DFT results

r²SCAN on r²SCAN+rVV10 geometries predicts that a substrate-free ZrO2 film 8 cation layers thick, cut parallel to the (001) plane of the monoclinic P21/c crystal (double-sided H2O adsorption, 2 per side per 27 Å² cell) (remark: the same calculation in r2SCAN+rVV10 missed its lab check) has a surface energy (mean of both faces, relative to the crystal and free H2O at 0 K) of -0.1 J/m2 and an energy change from the bare film (per H2O taken up, negative if favorable) of -1.405 eV.